Computed values

compound & space group & system & theory & calculated min. direct gap [eV] & experiment \\
\hline
wurtzite aluminum antimonide & - & -1% (101̄0) biaxial strain & HSE06@PBE & 1.410 & unstrained AlSb (cubic): smallest direct gap 2.3 eV (4.2 K, at the Γ point) \\
tetragonal AlGa₂P₃ & I4̄m2, no. 119 & - & PBEsol & 1.671 & - \\
cubic calcium sulfate & F4̄3m, no. 216 & - & HSE06 & 6.636 & - \\
palladium diselenide & - & atomically thin sheet & HSE06@PBE & 2.303 & - \\
Pb2HfTiO6 & P4mm & - & HSE06 & 4.010 & - \\
monoclinic GeSi₂N₄ & Pm, no. 6 & uniaxial strain ε = -1% along [001] & HSE06@PBE & 5.216 & - \\
WMoO6 & P21 & - & PBE & 1.274 & - \\
Mo4S3Se2Te3 & Pm & - & HSE06@PBE & 1.351 & - \\